First-principles data

Compound; System; Theory; Remark; Result
initially bare amorphous HfO2, then modified (O replaced by 2 Br: 0.8 per nm²); recoil ejection of HfBr from the surface, kick along the outward normal to the group HfBr as a whole with ligands that it shared with its neighbours, which has 5 Hf-O and 1 Br-Hf bonds to the surface and whose Hf lies 1.65 Å below the highest atom, 1.19 nm² cell at 0 K; r2SCAN; a learned potential made the glass; mean Bader charge of the O bonded to it (before the kick) -1.27 e
(101)-oriented alpha-cristobalite SiO2 with a silanol number of 4.9 OH/nm2 (all single silanols); "reaction B-O-H* + Ti(OMe)4 → B-O-Ti(OMe)3* + MeOH (next cycle's ligand exchange; following O-H* + BCl3 → O-BCl2* + HCl and then O-BCl2* + H2O → O-BCl(OH)* + HCl and then O-BCl(OH)* + H2O → O-B(OH)2* + HCl; the grafted B is bonded to one O of the surface), 1.63 nm² cell"; r²SCAN+rVV10; this method missed its lab check on barriers; "activation barrier (from the adsorbed state) 0.42 eV; transition-state energy (relative to the separated reactants) -0.80 eV; reverse barrier (from the adsorbed products) 0.42 eV; overall barrier (largest rise from any state to a later one, desorption included) 0.77 eV"